Simulation summary

With r²SCAN+rVV10, we obtain for the reaction Hf(OtBu)4 → C16H35HfO4* + H* (by C-H scission; Hf(OtBu)4 = tetrakis(tert-butoxo)hafnium) at a full inhibitor layer of pyridine (bound by pyridine → pyridine*; 2.5 per nm²) on clean (0001) surface of ruthenium (1.57 nm² supercell) (remark: not checked against measurements; the inhibitors move aside, over an unknown barrier) an E_TS relative to the separated reactants of 0.53 eV, an activation energy from the adsorbed state of 1.76 eV, a change in transition-state energy on inhibition, inhibited minus uninhibited, most favourable site on each surface of 2.84 eV and a ΔE_rxn (separated reactants → adsorbed products) of -0.29 eV.
Calculations on the reaction [C2H3O2]* + HfCp(NMe2)3 → NMe2* + [C2H3O2]Hf(C5H5)(NMe2)2 (HfCp(NMe2)3 = (cyclopentadienyl)tris(dimethylamido)hafnium) at a full inhibitor layer of acetic acid (bound by AcOH + OH* → C2H3O2* + H2O; 3.4 per nm²), less one molecule per cell, on OH-terminated amorphous SiO2 (4.1 OH nm⁻²) (1.45 nm² supercell) with r²SCAN+rVV10 (remark: not checked against measurements; an unconfirmed saddle; one patch of a glass that a learned potential made; the slab has a lower form) yield an E_TS relative to the separated reactants of 0.16 eV and an activation energy from the adsorbed state of 1.08 eV.
Calculations on the reaction N-H* + SiHCl3 → N-SiCl3* + H2 on a-Si3N4 with an areal density of 4.3 per nm² for NH2 and 4.3 per nm² for NH (1.16 nm² supercell) with optB88-vdW//r²SCAN+rVV10 (remark: r2SCAN+rVV10 missed its lab check on barriers; its edge-sharing tetrahedra may be unusually reactive; one patch of a glass that a learned potential made; other bonds change too; the slab has a lower form) yield an E_TS relative to the separated reactants of -0.02 eV.
With optB88-vdW//r²SCAN+rVV10, we obtain for the reaction Ta(NtBu)(NMe2)3 → Ta(NtBu)(NMe2)2* + NMe2* (Ta(NtBu)(NMe2)3 = (tert-butylimido)tris(dimethylamido)tantalum) at a full inhibitor layer of aniline (bound by aniline → C6H6N* + ½ H2; 2.0 per nm²), less one molecule per cell, on clean (110) surface of tungsten (1.48 nm² supercell) (remark: not checked against measurements; an unconfirmed saddle) an E_TS relative to the separated reactants of -1.94 eV, an activation energy from the adsorbed state of 0.20 eV and a change in transition-state energy on inhibition, inhibited minus uninhibited, most favourable site on each surface of 1.77 eV.